Relaxed structures from a DFT study of Sb on Al's site at the Al core of the 30° Shockley partial in AlSb (F-43m)

They can include metastable forms and reference structures, such as a clean host or a free molecule. Learned potentials proposed many of the starting structures, and made any amorphous part.

The defect in the perfect supercell (Al287Sb289), relaxed in r2SCAN:
576
Lattice="22.7057 -21.4071 0 22.7057 21.4071 0 0 0 17.4789" pbc="T T T"
Sb 22.707 -18.731 0.001
Al 25.229 -17.841 0.001
Sb 17.66 -15.16 0.001
Sb 25.225 -15.166 0.001
Al 20.183 -14.27 0.001
Al 27.747 -14.276 0.001
Sb 12.614 -11.594 0
Sb 20.181 -11.595 0
Sb 27.745 -11.6 0.002
Al 15.137 -10.703 0
Al 22.704 -10.705 0
Al 30.267 -10.708 0.002
Sb 15.137 -8.028 0
Sb 22.7 -8.03 0
Sb 30.229 -8.03 0.021
Al 10.094 -7.135 0
Al 17.659 -7.137 0
Al 25.221 -7.137 0.001
Al 32.739 -7.133 0.036
Sb 10.093 -4.46 0
Sb 17.66 -4.462 0
Sb 25.227 -4.461 0
Sb 32.793 -4.458 0.001
Sb 40.371 -4.457 0.003
Al 5.048 -3.568 0
Al 12.615 -3.569 0
Al 20.183 -3.571 0
Al 27.749 -3.568 0.001
Al 35.297 -3.515 0.037
Sb 5.047 -0.893 0
Sb 12.615 -0.894 0
Sb 20.184 -0.896 0
Sb 27.751 -0.892 0
Sb 35.306 -0.85 0.021
Sb 42.894 -0.889 0.001
Al 0.004 0 0.002
Al 7.57 -0.003 0.001
Al 15.138 -0.003 0
Al 22.706 -0.002 0
Al 30.273 0.001 0.001
Al 37.844 0.007 0.002
Sb 7.568 2.672 0.001
Sb 15.138 2.672 0
Sb 22.707 2.673 0
Sb 30.274 2.677 0
Sb 37.843 2.682 0.002
Al 10.092 3.561 0.001
Al 17.663 3.559 -0.001
Al 25.229 3.567 0
Al 32.794 3.575 0
Al 40.367 3.573 0.001
Sb 10.089 6.236 0.001
Sb 17.664 6.233 0.001
Sb 25.23 6.242 0
Sb 32.796 6.249 0
Al 12.614 7.126 0.002
Al 20.185 7.131 0
Al 27.752 7.136 0
Al 35.32 7.137 0
Sb 12.613 9.804 0.002
Sb 20.187 9.808 0.001
Sb 27.753 9.811 0
Al 15.153 10.64 0.023
Al 22.71 10.702 0
Al 30.275 10.706 0
Sb 22.715 13.378 0.001
Sb 30.277 13.381 0
Al 17.724 14.276 0.024
Al 25.236 14.271 0
Sb 25.231 16.947 0
Al 20.19 17.842 0.002
Sb 15.271 13.283 0.209
Al 21.444 -17.84 2.185
Sb 21.442 -15.165 2.186
Sb 29.013 -15.165 2.185
Al 16.398 -14.269 2.186
Al 23.964 -14.274 2.186
Sb 16.398 -11.594 2.185
Sb 23.962 -11.599 2.186
Sb 31.534 -11.598 2.185
Al 11.353 -10.703 2.185
Al 18.92 -10.704 2.185
Al 26.484 -10.707 2.187
Sb 11.354 -8.027 2.184
Sb 18.919 -8.029 2.185
Sb 26.464 -8.031 2.194
Sb 34.055 -8.03 2.186
Al 13.876 -7.136 2.184
Al 21.441 -7.138 2.185
Al 28.979 -7.136 2.202
Al 36.575 -7.132 2.23
Sb 6.309 -4.459 2.185
Sb 13.876 -4.461 2.185
Sb 21.444 -4.463 2.184
Sb 29.007 -4.459 2.188
Sb 36.582 -4.457 2.186
Al 8.832 -3.569 2.185
Al 16.399 -3.57 2.184
Al 23.966 -3.57 2.185
Al 31.53 -3.565 2.187
Al 39.106 -3.566 2.188
Sb 1.266 -0.891 2.186
Sb 8.831 -0.894 2.185
Sb 16.399 -0.895 2.184
Sb 23.967 -0.894 2.184
Sb 31.532 -0.888 2.188
Sb 39.105 -0.89 2.185
Al 3.788 0 2.186
Al 11.354 -0.004 2.186
Al 18.923 -0.006 2.184
Al 26.489 -0.001 2.185
Al 34.046 0.031 2.202
Al 41.629 0 2.185
Sb 3.786 2.676 2.186
Sb 11.353 2.671 2.186
Sb 18.924 2.669 2.185
Sb 26.491 2.675 2.184
Sb 34.052 2.7 2.194
Sb 41.627 2.676 2.185
Al 6.308 3.566 2.185
Al 13.876 3.561 2.186
Al 21.445 3.564 2.185
Al 29.013 3.568 2.185
Al 36.581 3.574 2.187
Sb 13.878 6.235 2.187
Sb 21.447 6.24 2.185
Sb 29.013 6.244 2.184
Sb 36.581 6.248 2.186
Al 8.83 7.133 2.185
Al 16.41 7.103 2.199
Al 23.969 7.134 2.184
Al 31.535 7.139 2.185
Sb 16.415 9.772 2.206
Sb 23.97 9.81 2.185
Sb 31.536 9.814 2.184
Al 11.351 10.699 2.188
Al 18.928 10.698 2.188
Al 26.493 10.703 2.185
Sb 18.963 13.376 2.206
Sb 26.496 13.379 2.185
Al 21.478 14.271 2.199
Al 29.017 14.273 2.184
Sb 21.452 16.948 2.187
Al 23.973 17.841 2.186
Sb 22.706 -18.732 4.37
Al 25.229 -17.84 4.37
Sb 17.658 -15.164 4.37
Sb 25.228 -15.165 4.37
Al 20.181 -14.273 4.37
Al 27.751 -14.273 4.37
Sb 12.614 -11.594 4.37
Sb 20.18 -11.598 4.37
Sb 27.749 -11.597 4.37
Al 15.136 -10.703 4.37
Al 22.702 -10.706 4.371
Al 30.272 -10.704 4.37
Sb 15.135 -8.028 4.369
Sb 22.694 -8.031 4.373
Sb 30.267 -8.028 4.37
Al 10.095 -7.135 4.369
Al 17.656 -7.137 4.369
Al 25.212 -7.136 4.377
Al 32.791 -7.137 4.371
Sb 10.094 -4.46 4.37
Sb 17.659 -4.462 4.369
Sb 25.225 -4.461 4.371
Sb 32.795 -4.46 4.369
Sb 40.368 -4.46 4.37
Al 5.05 -3.567 4.37
Al 12.616 -3.57 4.37
Al 20.183 -3.573 4.369
Al 27.747 -3.566 4.372
Al 35.318 -3.563 4.371
Sb 5.049 -0.891 4.37
Sb 12.616 -0.895 4.37
Sb 20.184 -0.899 4.367
Sb 27.748 -0.89 4.372
Sb 35.317 -0.887 4.371
Sb 42.89 -0.892 4.37
Al 0.001 -0.001 4.37
Al 7.571 0 4.37
Al 15.139 -0.005 4.37
Al 22.705 -0.003 4.369
Al 30.27 0.002 4.372
Al 37.841 0.001 4.37
Sb 7.57 2.675 4.37
Sb 15.139 2.67 4.37
Sb 22.707 2.673 4.369
Sb 30.272 2.678 4.371
Sb 37.842 2.677 4.37
Al 10.093 3.566 4.37
Al 17.666 3.55 4.375
Al 25.229 3.567 4.369
Al 32.791 3.582 4.377
Al 40.365 3.567 4.37
Sb 10.092 6.242 4.37
Sb 17.671 6.222 4.381
Sb 25.231 6.242 4.368
Sb 32.793 6.255 4.373
Al 12.616 7.132 4.37
Al 20.188 7.13 4.372
Al 27.753 7.136 4.369
Al 35.319 7.139 4.371
Sb 12.615 9.809 4.37
Sb 20.189 9.807 4.372
Sb 27.754 9.811 4.369
Al 15.14 10.697 4.371
Al 22.712 10.7 4.372
Al 30.275 10.707 4.368
Sb 15.142 13.375 4.39
Sb 22.729 13.376 4.381
Sb 30.28 13.382 4.367
Al 17.666 14.271 4.371
Al 25.246 14.272 4.375
Sb 25.234 16.948 4.371
Al 20.186 17.839 4.37
Al 21.444 -17.84 6.555
Sb 21.443 -15.165 6.555
Sb 29.013 -15.164 6.555
Al 16.396 -14.272 6.555
Al 23.966 -14.273 6.555
Sb 16.396 -11.597 6.555
Sb 23.965 -11.598 6.555
Sb 31.535 -11.596 6.555
Al 11.353 -10.701 6.555
Al 18.918 -10.705 6.555
Al 26.487 -10.705 6.555
Sb 11.354 -8.027 6.555
Sb 18.912 -8.03 6.555
Sb 26.484 -8.029 6.555
Sb 34.055 -8.028 6.555
Al 13.876 -7.136 6.555
Al 21.432 -7.138 6.555
Al 29.008 -7.136 6.555
Al 36.579 -7.135 6.555
Sb 6.312 -4.459 6.555
Sb 13.876 -4.462 6.555
Sb 21.442 -4.463 6.555
Sb 29.011 -4.46 6.554
Sb 36.58 -4.458 6.554
Al 8.834 -3.567 6.555
Al 16.399 -3.571 6.555
Al 23.963 -3.568 6.555
Al 31.534 -3.567 6.555
Al 39.104 -3.568 6.555
Sb 1.263 -0.892 6.555
Sb 8.833 -0.892 6.555
Sb 16.4 -0.897 6.555
Sb 23.965 -0.893 6.555
Sb 31.534 -0.891 6.555
Sb 39.104 -0.892 6.555
Al 3.786 0 6.555
Al 11.355 -0.001 6.555
Al 18.925 -0.013 6.555
Al 26.486 0.002 6.555
Al 34.056 0.004 6.555
Al 41.627 -0.001 6.555
Sb 3.785 2.675 6.555
Sb 11.355 2.674 6.555
Sb 18.93 2.658 6.555
Sb 26.488 2.677 6.555
Sb 34.056 2.68 6.555
Sb 41.627 2.675 6.555
Al 6.308 3.567 6.555
Al 13.878 3.564 6.555
Al 21.448 3.562 6.555
Al 29.01 3.57 6.555
Al 36.579 3.569 6.555
Sb 13.878 6.24 6.555
Sb 21.451 6.238 6.555
Sb 29.012 6.246 6.555
Sb 36.58 6.245 6.555
Al 8.83 7.135 6.555
Al 16.402 7.127 6.555
Al 23.972 7.132 6.555
Al 31.531 7.147 6.555
Sb 16.402 9.805 6.555
Sb 23.974 9.807 6.555
Sb 31.534 9.82 6.555
Al 11.352 10.703 6.555
Al 18.925 10.701 6.555
Al 26.496 10.702 6.555
Sb 18.929 13.378 6.555
Sb 26.509 13.378 6.555
Al 21.453 14.271 6.555
Al 29.026 14.273 6.555
Sb 21.448 16.946 6.555
Al 23.971 17.839 6.555
Sb 22.706 -18.732 8.739
Al 25.229 -17.84 8.739
Sb 17.658 -15.164 8.739
Sb 25.228 -15.165 8.739
Al 20.181 -14.273 8.739
Al 27.751 -14.273 8.739
Sb 12.614 -11.594 8.739
Sb 20.18 -11.598 8.739
Sb 27.749 -11.597 8.739
Al 15.136 -10.703 8.739
Al 22.702 -10.706 8.738
Al 30.272 -10.704 8.739
Sb 15.135 -8.028 8.74
Sb 22.693 -8.031 8.736
Sb 30.267 -8.028 8.739
Al 10.095 -7.135 8.741
Al 17.657 -7.137 8.741
Al 25.212 -7.136 8.732
Al 32.791 -7.137 8.738
Sb 10.094 -4.46 8.74
Sb 17.66 -4.462 8.74
Sb 25.225 -4.461 8.738
Sb 32.795 -4.46 8.74
Sb 40.368 -4.46 8.739
Al 5.05 -3.567 8.739
Al 12.616 -3.57 8.74
Al 20.183 -3.573 8.741
Al 27.747 -3.566 8.737
Al 35.318 -3.563 8.738
Sb 5.049 -0.891 8.739
Sb 12.616 -0.895 8.739
Sb 20.185 -0.899 8.742
Sb 27.748 -0.891 8.738
Sb 35.317 -0.887 8.739
Sb 42.89 -0.892 8.739
Al 0.001 -0.001 8.739
Al 7.571 0 8.739
Al 15.139 -0.004 8.739
Al 22.706 -0.003 8.741
Al 30.27 0.002 8.738
Al 37.841 0.001 8.739
Sb 7.57 2.675 8.739
Sb 15.139 2.67 8.739
Sb 22.707 2.673 8.741
Sb 30.272 2.678 8.738
Sb 37.841 2.677 8.739
Al 10.093 3.566 8.739
Al 17.666 3.55 8.735
Al 25.229 3.567 8.741
Al 32.791 3.582 8.732
Al 40.365 3.567 8.739
Sb 10.092 6.242 8.739
Sb 17.671 6.222 8.729
Sb 25.231 6.242 8.741
Sb 32.794 6.255 8.736
Al 12.616 7.132 8.739
Al 20.188 7.13 8.738
Al 27.753 7.136 8.741
Al 35.319 7.139 8.739
Sb 12.615 9.809 8.739
Sb 20.189 9.807 8.737
Sb 27.754 9.811 8.741
Al 15.139 10.697 8.739
Al 22.712 10.7 8.738
Al 30.275 10.707 8.741
Sb 15.142 13.375 8.72
Sb 22.729 13.376 8.729
Sb 30.28 13.382 8.742
Al 17.666 14.271 8.739
Al 25.246 14.272 8.734
Sb 25.234 16.948 8.739
Al 20.186 17.839 8.739
Al 21.444 -17.84 10.924
Sb 21.442 -15.165 10.924
Sb 29.013 -15.165 10.924
Al 16.398 -14.269 10.923
Al 23.964 -14.274 10.923
Sb 16.398 -11.594 10.924
Sb 23.962 -11.599 10.923
Sb 31.534 -11.598 10.924
Al 11.353 -10.703 10.925
Al 18.92 -10.704 10.924
Al 26.484 -10.707 10.922
Sb 11.355 -8.028 10.926
Sb 18.919 -8.029 10.924
Sb 26.464 -8.031 10.915
Sb 34.055 -8.03 10.924
Al 13.876 -7.136 10.925
Al 21.441 -7.138 10.924
Al 28.979 -7.135 10.907
Al 36.574 -7.132 10.879
Sb 6.309 -4.459 10.924
Sb 13.876 -4.461 10.925
Sb 21.444 -4.463 10.925
Sb 29.007 -4.459 10.921
Sb 36.582 -4.457 10.923
Al 8.832 -3.569 10.924
Al 16.399 -3.57 10.925
Al 23.966 -3.57 10.924
Al 31.53 -3.565 10.922
Al 39.107 -3.565 10.922
Sb 1.266 -0.891 10.923
Sb 8.831 -0.894 10.924
Sb 16.399 -0.895 10.925
Sb 23.967 -0.894 10.925
Sb 31.532 -0.888 10.921
Sb 39.105 -0.89 10.924
Al 3.788 0 10.924
Al 11.354 -0.004 10.924
Al 18.923 -0.005 10.925
Al 26.489 -0.001 10.925
Al 34.046 0.031 10.908
Al 41.629 0 10.924
Sb 3.786 2.676 10.924
Sb 11.353 2.671 10.923
Sb 18.924 2.669 10.925
Sb 26.491 2.675 10.925
Sb 34.052 2.7 10.915
Sb 41.627 2.676 10.924
Al 6.308 3.566 10.924
Al 13.876 3.561 10.924
Al 21.445 3.564 10.925
Al 29.013 3.568 10.924
Al 36.581 3.574 10.922
Sb 13.878 6.235 10.922
Sb 21.447 6.24 10.924
Sb 29.014 6.244 10.925
Sb 36.581 6.248 10.923
Al 8.83 7.133 10.925
Al 16.41 7.103 10.91
Al 23.969 7.134 10.925
Al 31.535 7.139 10.925
Sb 16.415 9.772 10.904
Sb 23.97 9.81 10.924
Sb 31.536 9.814 10.925
Al 11.351 10.699 10.922
Al 18.928 10.698 10.922
Al 26.493 10.703 10.925
Sb 18.963 13.376 10.903
Sb 26.496 13.379 10.925
Al 21.478 14.271 10.91
Al 29.017 14.273 10.925
Sb 21.452 16.948 10.922
Al 23.973 17.841 10.923
Sb 15.271 13.283 12.9
Sb 22.707 -18.731 13.108
Al 25.229 -17.841 13.108
Sb 17.66 -15.16 13.108
Sb 25.225 -15.166 13.108
Al 20.183 -14.27 13.109
Al 27.747 -14.276 13.108
Sb 12.614 -11.594 13.109
Sb 20.181 -11.595 13.109
Sb 27.745 -11.6 13.107
Al 15.137 -10.703 13.109
Al 22.704 -10.705 13.109
Al 30.267 -10.708 13.107
Sb 15.137 -8.028 13.11
Sb 22.7 -8.03 13.11
Sb 30.229 -8.03 13.088
Al 10.094 -7.135 13.11
Al 17.659 -7.137 13.109
Al 25.221 -7.137 13.109
Al 32.739 -7.133 13.073
Sb 10.093 -4.46 13.109
Sb 17.66 -4.462 13.109
Sb 25.227 -4.461 13.109
Sb 32.793 -4.458 13.108
Sb 40.371 -4.457 13.107
Al 5.048 -3.568 13.109
Al 12.615 -3.569 13.109
Al 20.183 -3.571 13.109
Al 27.749 -3.568 13.108
Al 35.297 -3.515 13.072
Sb 5.047 -0.893 13.109
Sb 12.615 -0.894 13.109
Sb 20.184 -0.896 13.11
Sb 27.751 -0.892 13.109
Sb 42.894 -0.889 13.109
Sb 35.306 -0.85 13.088
Al 0.004 0 13.108
Al 7.57 -0.003 13.109
Al 15.138 -0.003 13.109
Al 22.706 -0.002 13.109
Al 30.273 0.001 13.108
Al 37.844 0.007 13.107
Sb 7.568 2.672 13.109
Sb 15.138 2.672 13.109
Sb 22.707 2.673 13.109
Sb 30.274 2.677 13.109
Sb 37.843 2.682 13.107
Al 10.092 3.562 13.108
Al 17.663 3.559 13.11
Al 25.229 3.567 13.109
Al 32.794 3.575 13.109
Al 40.367 3.573 13.108
Sb 10.089 6.236 13.109
Sb 17.664 6.233 13.108
Sb 25.23 6.242 13.11
Sb 32.796 6.249 13.11
Al 12.614 7.126 13.107
Al 20.185 7.131 13.109
Al 27.752 7.136 13.109
Al 35.32 7.137 13.109
Sb 12.612 9.804 13.107
Sb 20.187 9.808 13.108
Sb 27.753 9.811 13.109
Al 15.153 10.641 13.087
Al 22.71 10.702 13.109
Al 30.275 10.706 13.109
Sb 22.715 13.378 13.108
Sb 30.277 13.381 13.11
Al 17.723 14.276 13.086
Al 25.236 14.271 13.11
Sb 25.231 16.947 13.109
Al 20.19 17.842 13.107
Al 21.455 -17.827 15.294
Sb 21.448 -15.155 15.294
Sb 28.994 -15.184 15.294
Al 16.398 -14.27 15.294
Al 23.97 -14.268 15.294
Sb 16.398 -11.595 15.294
Sb 23.967 -11.594 15.294
Sb 31.503 -11.637 15.294
Al 11.353 -10.703 15.294
Al 18.92 -10.704 15.294
Al 26.489 -10.703 15.294
Sb 33.784 -8.131 15.293
Sb 11.354 -8.027 15.294
Sb 18.919 -8.029 15.294
Sb 26.483 -8.028 15.294
Al 13.876 -7.136 15.294
Al 21.44 -7.138 15.294
Al 29.004 -7.135 15.294
Sb 36.571 -7.129 15.294
Sb 6.309 -4.46 15.294
Sb 13.876 -4.461 15.294
Sb 21.444 -4.463 15.294
Sb 29.01 -4.46 15.294
Sb 36.585 -4.169 15.294
Al 8.832 -3.568 15.294
Al 16.399 -3.57 15.294
Al 23.966 -3.57 15.294
Al 31.531 -3.565 15.294
Al 39.153 -3.515 15.294
Sb 1.26 -0.896 15.294
Sb 8.831 -0.893 15.294
Sb 16.4 -0.895 15.294
Sb 23.968 -0.894 15.294
Sb 31.534 -0.89 15.294
Sb 39.131 -0.85 15.294
Al 3.783 -0.007 15.294
Al 11.354 -0.002 15.294
Al 18.923 -0.006 15.294
Al 26.49 -0.001 15.294
Al 34.055 0.008 15.294
Al 41.65 0.03 15.294
Sb 3.777 2.667 15.294
Sb 11.354 2.673 15.294
Sb 18.924 2.669 15.294
Sb 26.49 2.675 15.294
Sb 34.056 2.683 15.294
Sb 41.639 2.699 15.294
Al 6.299 3.552 15.294
Al 13.877 3.564 15.294
Al 21.446 3.564 15.294
Al 29.013 3.569 15.294
Al 36.581 3.57 15.294
Sb 13.877 6.24 15.294
Sb 21.446 6.24 15.294
Sb 29.013 6.244 15.294
Sb 36.581 6.246 15.294
Al 8.809 7.102 15.294
Al 16.403 7.124 15.294
Al 23.969 7.134 15.294
Al 31.535 7.14 15.294
Sb 16.406 9.8 15.294
Sb 23.97 9.81 15.294
Sb 31.536 9.815 15.294
Al 11.317 10.639 15.294
Al 18.928 10.697 15.294
Al 26.492 10.703 15.294
Sb 18.933 13.375 15.294
Sb 26.496 13.379 15.294
Al 21.455 14.27 15.294
Al 29.017 14.272 15.294
Sb 21.446 16.946 15.294
Al 23.969 17.837 15.294
